[r²SCAN] HfTi5N5(101) surface in C2/m, #12: vacuum work function = 2.8 eV
[r²SCAN] TiVB3(111) surface in Cmcm, #63: vacuum work function = 4.4 eV
[r²SCAN] Co3Ni2BeGe3 in P63/mmc, (0001) surface: vacuum work function = 4.6 eV
[GGA-PBEsol] BaPdSi(110) surface in P213, #198: vacuum work function = 2.3 eV
[r²SCAN] Ti6Ru6OsAl in R-3, (10-11) surface: vacuum work function = 4.1 eV
[r²SCAN] Fe8Ga in R-3, (0001) surface: vacuum work function = 4.1 eV
[r²SCAN] MnTi3Te6 in R-3, (0001) surface: vacuum work function = 4.2 eV
[r²SCAN] V2W2IrPt3(114) surface in I-4m2, #119: vacuum work function = 5.2 eV